First-principles data

GGA-PBEsol run on YScOS2 [P4/nmm, tetragonal], fixed LaScOS2 cell finished: mean distance to the nearest neighbour = 2.379 Å, mean distance from the Y site to its 4 nearest neighbours = 2.229 Å
rev-vdW-DF2 run on HfZrSe2Te2 [P-3m1, trigonal] finished: formation energy = -1.10 eV/atom